Calculated properties

TaNb7N5 in Amm2, neutral Nb vacancy (site 4 of 4), 26-atom cell / HSE / density of states within about 0.4 eV of the Fermi level: 0.337 states/eV per atom
In4Mg4Sn in #139 / GGA-PBEsol / density of states within about 0.4 eV of the Fermi level: 0.402 states/eV per atom